Computed values

At the PBEsol on r2SCAN geometries level, Ag on Ti's site in amorphous Ru50Ti50 (mean over sites) (remark: not checked against measurements; a learned potential made the glass; only 1 site gave a value; sites were chosen for an easy hop of the host's atom) shows a solute–vacancy binding energy for an adjacent Ti vacancy (positive = attraction) of 0.11 eV and a ΔE‡ for the hop into a neighboring Ti vacancy of 0.72 eV.

According to RPBE on r2SCAN geometries, V on Ti's site in amorphous TiB2 (mean over sites) (remark: not checked against measurements; a learned potential made the glass; sites were chosen for an easy hop of the host's atom) has a solute–vacancy binding energy for an adjacent Ti vacancy (positive = attraction) of -0.07 eV, a ΔE‡ for the hop into a neighboring Ti vacancy of 1.95 eV and an activation energy offset from titanium self-diffusion by vacancy hopping (migration energy difference minus vacancy binding energy) of 0.34 eV.